Calculations on F on O's site in amorphous InGaZnO4 (charge +1, as a fluoride ion, with F bonded to Zn at 1.93 Å, Zn at 2.06 Å) with r2SCAN (remark: a learned potential made the glass) yield a highest harmonic LVM wavenumber of the defect in a rigid host of 393 cm⁻¹ and a net Bader charge of that fluorine atom of -0.78 e.